Calculated properties

formula & space group & functional & E$_{form}$ [eV per atom] \\
\hline
Au$_{3}$Ir & I4/mmm & r2SCAN+rVV10 & 0.39 \\